Computed values

SevenNet-0 (machine-learned potential) run on Sn2Al3RhSc3 (P-62m) finished: elastic constant C44 = 24.67 GPa, Poisson's ratio (Hill average) = 0.378, longitudinal speed of sound in a polycrystal = 4.258 km/s, transverse speed of sound in a polycrystal = 1.888 km/s, elastic Debye temperature = 234.4 K
SevenNet-0 (machine-learned potential) run on Al2Ta4CN (P-3m1) finished: elastic constant C44 = 61.93 GPa, Poisson's ratio (Hill average) = 0.372, longitudinal speed of sound in a polycrystal = 5.016 km/s, transverse speed of sound in a polycrystal = 2.262 km/s, elastic Debye temperature = 312.8 K
DFT (r2SCAN) run on YbHBr (P4/nmm) finished: elastic constant C44 = 13.47 GPa, Poisson's ratio (Hill average) = 0.194, longitudinal speed of sound in a polycrystal = 2.578 km/s, transverse speed of sound in a polycrystal = 1.588 km/s, elastic Debye temperature = 193.2 K
DFT-PBEsol run on Sn2SiGeO8 (I-4m2) finished: elastic constant C44 = 73.65 GPa, Poisson's ratio (Hill average) = 0.319, longitudinal speed of sound in a polycrystal = 7.256 km/s, transverse speed of sound in a polycrystal = 3.743 km/s, elastic Debye temperature = 559.2 K
PET-OMat-S (machine-learned potential) run on Ti3MoC3N (R3m) finished: elastic constant C44 = 187.4 GPa, Poisson's ratio (Hill average) = 0.232, longitudinal speed of sound in a polycrystal = 9.194 km/s, transverse speed of sound in a polycrystal = 5.428 km/s, elastic Debye temperature = 828.6 K
PET-OMat-S (machine-learned potential) run on MgCd3STe3 (R3m) finished: elastic constant C44 = 11.52 GPa, Poisson's ratio (Hill average) = 0.338, longitudinal speed of sound in a polycrystal = 3.372 km/s, transverse speed of sound in a polycrystal = 1.667 km/s, elastic Debye temperature = 173.3 K
MACE-MPA-0 (machine-learned potential) run on YNi2Cu4 (I4/mmm) finished: elastic constant C44 = 44.89 GPa, Poisson's ratio (Hill average) = 0.330, longitudinal speed of sound in a polycrystal = 4.681 km/s, transverse speed of sound in a polycrystal = 2.358 km/s, elastic Debye temperature = 327.1 K
DFT (r2SCAN) run on chalcopyrite CuBSe2 finished: elastic constant C44 = 69.25 GPa, Poisson's ratio (Hill average) = 0.266, longitudinal speed of sound in a polycrystal = 5.465 km/s, transverse speed of sound in a polycrystal = 3.088 km/s, elastic Debye temperature = 398.4 K
DFT-PBEsol run on Ga2AgNaTe4 (I-42m) finished: elastic constant C44 = 7.52 GPa, highest zone-centre vibration of the computed cell = 227.6 cm⁻¹, Poisson's ratio (Hill average) = 0.389, longitudinal speed of sound in a polycrystal = 3.098 km/s, transverse speed of sound in a polycrystal = 1.323 km/s, elastic Debye temperature = 140.9 K
DFT (r2SCAN) run on Fe2Rh6B (Fm-3m) finished: elastic constant C44 = 109.9 GPa, largest spin moment on one atom = 3.562 μB, Poisson's ratio (Hill average) = 0.314, longitudinal speed of sound in a polycrystal = 5.971 km/s, transverse speed of sound in a polycrystal = 3.107 km/s, elastic Debye temperature = 439.1 K
MACE-MPA-0 (machine-learned potential) run on Ge3Si3N8 (P3) finished: elastic constant C44 = 97.54 GPa, Poisson's ratio (Hill average) = 0.266, Vickers hardness (empirical estimate) = 15.58 GPa
DFT (LDA) run on PdLi2Br6 (P-31m) finished: elastic constant C44 = 0.13 GPa